[r2SCAN+rVV10 on rescaled rev-vdW-DF2 geometries] Mo in place of one Si atom 3.3 Å below the Ni/Si-terminated NiSi(010) surface, axes b < a < c (remark: the same calculation in rev-vdW-DF2 missed its lab check on pure metals): E_sub (Mo replacing Si, solid Mo and Si as references) = 2.15 eV, energy change on moving the impurity to this site from an equivalent site 5.0 Å below the surface = -0.92 eV
[RPBE on r2SCAN geometries] Pt substituting for Ni in amorphous Ni50Zr50, averaged over sites (remark: not checked against measurements; a learned potential made the glass; only 2 sites gave a value): substitution energy with bulk Pt and bulk Ni as reference states = -1.20 eV
[RPBE on r2SCAN geometries] V at an Ru site in a-Ru50Ti50, averaged over sites (remark: not checked against measurements; a learned potential made the glass): substitution energy with bulk V and bulk Ru as reference states = 0.52 eV
[BEEF-vdW on rescaled rev-vdW-DF2 geometries] TiN(100) surface with one N atom 2.1 Å below it replaced by W, W displaced from the lattice site after relaxation (remark: the same calculation in rev-vdW-DF2 missed its lab check on pure metals; run without spin, though it may be magnetic; metastable, as a structure with a displaced host atom lies over 1 eV lower): E_sub(W_N), references solid W and gaseous NH3 − 3/2 H2 = 10.98 eV, energy change on moving the impurity to this site from an equivalent site 4.3 Å below the surface = 0.36 eV
[BEEF-vdW on rescaled rev-vdW-DF2 geometries] hydrogen replacing one silicon atom in the topmost atomic plane of the cobalt/silicon-terminated (110) surface of CoSi2, side-of-vacancy site for H, vacancy formation energy included (remark: the same calculation in rev-vdW-DF2 missed its lab check on pure metals; metastable, as the impurity lies lower away from the site): E_f(H_Si) with μ_H = ½ E(H2, g) and μ_Si from bulk Si = 1.18 eV, energy change on moving the impurity to this site from an equivalent site 3.8 Å below the surface = -0.82 eV
[rev-vdW-DF2] one rhodium atom incorporated on the iridium sublattice of IrSi at 0.8 Å below the silicon-terminated (011) face, indices refer to a cell with b < a < c (remark: this method missed its lab check on pure metals): E_sub (Rh replacing Ir, solid Rh and Ir as references) = -0.38 eV, energy change on moving the impurity to this site from an equivalent site 3.5 Å below the surface = -0.01 eV
[BEEF-vdW on rescaled rev-vdW-DF2 geometries] single Sb dopant replacing a host atom 1.4 Å under the Mo(100) surface (remark: the same calculation in rev-vdW-DF2 missed its lab check on pure metals): Sb-on-Mo defect formation energy E_f (chemical potentials: gas-phase SbH3 − 3/2 H2 for Sb, elemental solid for Mo) = -0.67 eV, energy change on moving the impurity to this site from an equivalent site 4.6 Å below the surface = -0.45 eV
[BEEF-vdW on rescaled rev-vdW-DF2 geometries] Si-terminated (021) surface of C49-TiSi2 containing one Ag-on-Ti point defect at a depth of 4.5 Å, a shortest, c intermediate, b longest axis (remark: the same calculation in rev-vdW-DF2 missed its lab check on pure metals; the real surface would probably be partly covered by its own adatoms): E_sub (Ag replacing Ti, solid Ag and Ti as references) = 4.38 eV